First-principles data

1. polar orthorhombic (Pca21) Hf0.25Zr0.75O2 with Mg on 3.12% of the cation sites and compensating vacancies on 1.56% of the O sites, stress-free, one quasi-random Zr24Hf7MgO63 cell, single domain, axis 1 the long one and 3 along the polarization as counted from fluorite: r2SCAN+rVV10 (remark: not checked against measurements) stiffness matrix element C44 84 GPa, stiffness matrix element C55 82 GPa, stiffness matrix element C66 118 GPa
2. EtOH adsorbed on Si(111), with one F on each top Si atom, coverage 0.87 per nm², intact: r2SCAN+rVV10 (remark: an idealized termination) slab deformation energy 0.27 eV, E_def(adsorbate) 0.02 eV, ΔE_int of the deformed adsorbate and slab -0.71 eV, nonlocal correlation contribution to the adsorption energy (dispersion) -0.22 eV
3. monoclinic ZrO2 in P21/c, Sc on Zr's site, charge 0, spin 1/2, about C1 symmetry, nucleus: Sc with 7 O at 2.06 to 2.35 Å, part of the defect, 2.2 Å from the atom with the most spin: HSE06 (remark: not checked against measurements; a lower, rearranged state exists) ⁴⁵Sc quadrupolar coupling constant CQ -13.2 MHz, asymmetry parameter η 0.14
4. GeS2 (amorphous), reaction S-S + H2O → S-OH + H-S of one molecule with one S-S bond, at one 2.06 Å bond picked as typical, with the attacked S bonded to 1 S and 1 Ge, and the leaving S to 1 S and 1 Ge at an angle of 102° to the bond, in the product: r2SCAN+rVV10 (remark: a learned potential made the glass) S(attacked)–S(leaving) distance 3.69 angstrom, distance between the attacked S and the O of the molecule 1.65 angstrom, distance between the O of the molecule and the transferred H 4.23 angstrom, distance between the leaving S and the transferred H 1.35 angstrom